Computed values

formula, case, theory, remark, result
aqueous Si-Ge scission with HF as the etching species (SiH2F-GeH3 cluster for SiGe), "3 added explicit waters, c(etchant) = 1 mol/L, along the associative path", PBE0-D3(BJ)/SMD//B3LYP-D4, this method missed its lab check, ΔG of the product complex vs. separated reactants (25 °C) -57.2 kJ/mol
HfSiO4 in the amorphous state, "one H2O molecule, TS at one cell's bottleneck, 2 Hf/5 Si/7 O ring, center 1.46 Å from nearest undisplaced glass atom, min. contact H–O 1.60 Å", r2SCAN+rVV10, "a learned potential made the glass; for the intact gas, which may also react with the glass; a lower path may be missing", sum of the net Bader charges of the molecule's atoms -0.02 e; max. bond length (molecule) 0.989 Å; maximum atomic displacement of the glass 1.01 Å; strain energy of the glass network 1.51 eV
gas-phase EI fragmentation pathway HfFCl3 + e⁻ → HfCl3 + F⁺ + 2e⁻, -, ωB97M-V//ωB97X-D3(BJ), not checked against measurements, 0 K thermochemical limit for the reaction 24.28 eV
amorphous SiO2 with 4.1 OH/nm², "reaction O-H* + Hf(NEtMe)4 → O-Hf(NEtMe)3* + HNEtMe (Hf(NEtMe)4 = tetrakis(ethylmethylamido)hafnium) at a full inhibitor layer of trimethoxy(propyl)silane (bound by Si(nPr)(OMe)3 + H* → SiC5H13O2* + CH4O; 2.8 per nm²), less one molecule per cell,, 1.45 nm² slab cell, gas phase at 10 Pa", transition-state theory on r2SCAN+rVV10, not checked against measurements; one patch of a glass that a learned potential made; the slab has a lower form; with estimated vibrations, "E_a,des of the gaseous product at 250 °C (Arrhenius) 0.63 eV; base-10 logarithm of the Arrhenius A factor for release of the gaseous product from the surface, in s⁻¹, at 250 °C 18.1; decadic logarithm of the rate constant for release of the gaseous product from the surface in s⁻¹ at 250 °C 12.0"